BaCu<sub>3</sub>GeO (space group I4/mmm) by r2SCAN+rVV10 => density 7.19 g/cm³, energy above competing phases 111 meV/atom, cohesive energy 4.46 eV/atom, states at Fermi level 0.22 per eV per atom
Co<sub>3</sub>Ge<sub>2</sub> (space group Pnma) by DFT-PBEsol => density 8.89 g/cm³, energy above competing phases 0 meV/atom, states at Fermi level 0.80 per eV per atom
orthorhombic-I hafnium oxide (space group Pbca) by DFT (r2SCAN) => density 10.55 g/cm³, energy above competing phases 15 meV/atom, cohesive energy 7.80 eV/atom; vs experiment: HfO2 (phase not stated): cohesive energy = 7.98 eV per atom (atomization enthalpy at 298 K, from measured heats, thermochemical cycle); HfO2 (tetragonal, P42/nmc): density = 10.01 g/cm³ (high-temperature phase)
pyrochlore yttrium pyrogermanate (space group Fd-3m) by DFT (r2SCAN) => density 5.93 g/cm³, energy above competing phases -48 meV/atom, cohesive energy 6.12 eV/atom
HfVOs (space group Imma) by DFT (r2SCAN) => density 14.35 g/cm³, energy above competing phases 31 meV/atom, cohesive energy 6.92 eV/atom, states at Fermi level 0.82 per eV per atom
NaLiSrZnAs2 (space group P3m1) by r2SCAN+rVV10 => density 4.48 g/cm³, energy above competing phases 0 meV/atom, cohesive energy 2.96 eV/atom
MgRh<sub>5</sub>In<sub>4</sub> (space group C2/m) by DFT (r2SCAN) => density 10.28 g/cm³, energy above competing phases -4 meV/atom, cohesive energy 4.42 eV/atom, states at Fermi level 0.18 per eV per atom
BiCuO<sub>3</sub> (space group R3c) by r2SCAN+U => density 9.05 g/cm³, energy above competing phases 116 meV/atom